Calculated properties

A substitutional Ag impurity at the Li site in ferroelectric LiTaO3 was studied in DFT-r2SCAN (remark: the spin is unsure), where its Ag site-projected magnetic moment inside the PAW augmentation sphere, defect charge +2 equals 0.71 μ_B and its Ag site-projected magnetic moment inside the PAW augmentation sphere, defect charge +1 equals 0.44 μ_B.